Computed values

## HgMg2SeTe2 (P3m1)
SevenNet-l3i5 (machine-learned potential) results
G_VRH: 13.47 GPa
Young's modulus (Voigt–Reuss–Hill average): 35.86 GPa
C11: 56.39 GPa
C12: 27.26 GPa
C13: 22.07 GPa
C33: 63.28 GPa

## TiSi5N8 (I-4), at a pressure of 6 GPa
GFN1-xTB (tight binding) results
remark: doubtful
direction-averaged hole mass mh (harmonic mean): 2.707 m_e

## wurtzite cadmium selenide (P6_3mc)
r2SCAN results
direction-averaged hole mass mh (harmonic mean): 0.279 m_e
experimental value: hole mass 0.6 m_e

## tungsten trisulfide (P6/mmm)
r2SCAN results
cell volume per atom: 27.6 Å3/atom